| Formula | Space group | Method | Remark | Formation enthalpy [eV per atom] |
|---|---|---|---|---|
| SnTi2MoS8 | P3m1 | PET-MAD-S 1.6 (machine-learned potential) | doubtful: it includes the strain energy of another functional's geometry | -1.02 |
| Ga4Sb3Bi | Cc | PET-OMat-S+D3(BJ) (machine-learned potential) | - | -0.03 |
| InAlN2 | R-3m | LDA | - | -0.89 |
| GeBiSb3Se7 | P3m1 | r2SCAN+rVV10 | - | -0.29 |
| wurtzite Si0.5Ge0.5 | - | r2SCAN | doubtful: it includes the strain energy of another functional's geometry | 0.03 |
| MoCrC2S2 | P2/m | LDA | doubtful: it includes the strain energy of another functional's geometry | 0.41 |
| ScAlO3 | I4/mcm | LDA | doubtful: it includes the strain energy of another functional's geometry | -3.54 |
| ordered TiSi0.75Ge0.25 | P2/m | r2SCAN | - | -0.51 |
| AuBiTe2 | P3m1 | LDA | - | 0.09 |
| SnGeSSe | P3m1 | PBEsol | - | -0.29 |
| SnZnSeTe | P4/mmm | PBE | - | -0.28 |
| MnRuCo2Pb2 | P-3m1 | PBE | - | 0.37 |
| ordered NiGe0.25Si0.75 | Pm | PBEsol | - | -0.53 |
| ScInN2 | I41/amd | WC | doubtful: it includes the strain energy of another functional's geometry | -1.10 |
| Al2B2N3As | Pmm2 | rev-vdW-DF2 | - | -0.08 |
| VSiC2 | P3m1 | PBEsol | doubtful: it includes the strain energy of another functional's geometry | 0.09 |